Simulation summary

Q: What does PET-MAD-S 1.6 (machine-learned potential) give for Be3Zn2SeTe4 in R3m (-0.75% uniaxial strain along [11-20])?
A: The energy relative to the unstrained structure is 0.337 meV per atom and the stress along the uniaxial loading direction (positive for tension) is -0.625 GPa.

Task: estimate the SevenNet-0 (machine-learned potential) result for CsZn2BO3Cl2 in R32, No. 155 (biaxially strained by -0.5% in the (0001) plane).
Answer: energy relative to the unstrained structure 0.310 meV per atom and average in-plane stress (σ_xx + σ_yy)/2 (tensile > 0) -0.413 GPa

Q: What does r²SCAN+rVV10 give for In4GaAs3Sb2 in R3m, No. 160 ((11-20) biaxial strain, ε_∥ = +1.5%, ε_⊥ = 0)?
A: The energy relative to the unstrained structure is 5.013 meV per atom and the average in-plane stress (σ_xx + σ_yy)/2 (tensile > 0) is 1.776 GPa.

Q: What does AM05 give for Lu2C3N6 in R32, No. 155 ((10-10) biaxial strain, ε_∥ = +2.25%, ε_⊥ = 0)?
A: The energy relative to the unstrained structure is 12.43 meV per atom and the average in-plane stress (σ_xx + σ_yy)/2 (tensile > 0) is 5.608 GPa.